Computed values

initially bare InP(110), after adsorbing 5.4 Cl per nm², reaction Cl(g) → Cl(surface), 1.47 nm² cell | rev-vdW-DF2//r²SCAN+rVV10 (remark: r2SCAN+rVV10 missed its lab check on metals; a rebuilt layer, which a real surface needn't reach) | mean reaction energy (from zero up to this coverage) -3.21 eV
wurtzite AlN with Lu on 33.3% of the cation sites, stress-free, one quasi-random Al32Lu16N48 cell, lowest unconstrained path found for polarization reversal in 48 formula units | GGA-PBEsol (remark: not checked against measurements) | switching barrier 50.4 meV per formula unit